bare θ-TaN(0001), ending in Ta, surface Ta atom (bonded to 3 N; level with the surface's top heavy atom; one of 12 alike) | PBEsol ΔSCF on r²SCAN+rVV10 geometries (remark: its lab check passed, but had no case like this; its calibration, in a metal, may not carry over) | BE(Ta 4f7/2) relative to the Fermi edge with single-line experimental calibration 22.58 eV